| compound | symmetry | functional | excess of the least direct gap over the band gap by DD-r2SCANH [eV] |
|---|---|---|---|
| zircon-type ScAsO4 | - | DD-r²SCANH with spin-orbit coupling | 0.00 |
| Gd2S3-type Y2O3 | Pnma | DD-r²SCANH with spin-orbit coupling | 0.00 |
| potassium aluminum telluride KAlTe2 | I4/mcm, tetragonal | DD-r²SCANH with spin-orbit coupling | 0.27 |
| CdZn4O5 | P3m1 | DD-r²SCANH with spin-orbit coupling | 0.00 |
| Mg2ZnSe2S | Cmc2_1, orthorhombic | DD-r²SCANH with spin-orbit coupling | 0.00 |
| lithium magnesium titanium oxide Li2MgTiO4 | C2, monoclinic | DD-r²SCANH | 0.12 |
| chalcopyrite MgSiP2 | I-42d, tetragonal | DD-r²SCANH | 0.00 |
| Mg6SeS5 | C2/m, monoclinic | DD-r²SCANH with spin-orbit coupling | 0.15 |
| scandium gallium oxide Sc4Ga4O11 | P1, triclinic | DD-r²SCANH with spin-orbit coupling | 0.15 |
| β-Ga2Se3 | Cc, monoclinic | DD-r²SCANH with spin-orbit coupling | 0.00 |
| ZrSiO4 | I4_1/amd, tetragonal | DD-r²SCANH with spin-orbit coupling | 0.30 |
| CdAlAsSe | R3m | DD-r²SCANH with spin-orbit coupling | 0.00 |
| columbite CdNb2O6 | - | DD-r²SCANH with spin-orbit coupling | 0.03 |
| alpha-CuAlCl4 | - | DD-r²SCANH with spin-orbit coupling | 0.11 |
| BeAl2SiN4 | Pc | DD-r²SCANH | 0.09 |
| indium aluminum telluride InAlTe3 | Cc, monoclinic | DD-r²SCANH with spin-orbit coupling | 0.29 |
| In2MoO6 | P42/mnm | DD-r²SCANH with spin-orbit coupling | 0.00 |
| MgTiN2 | R-3m | DD-r²SCANH | 1.15 |
| barium zinc oxide BaZn2O3 | Immm, orthorhombic | DD-r²SCANH with spin-orbit coupling | 0.55 |
| K2TeO3 | P-3, trigonal | DD-r²SCANH with spin-orbit coupling | 0.20 |
| B4C | Cm, monoclinic | DD-r²SCANH | 0.32 |
| rubidium platinum sulfide Rb2PtS2 | Immm, orthorhombic | DD-r²SCANH with spin-orbit coupling | 0.62 |
| BiGaTeO6 | P312, trigonal | DD-r²SCANH with spin-orbit coupling | 0.03 |
| cesium lithium niobium sulfide Cs2LiNbS4 | Fddd, orthorhombic | DD-r²SCANH with spin-orbit coupling | 0.00 |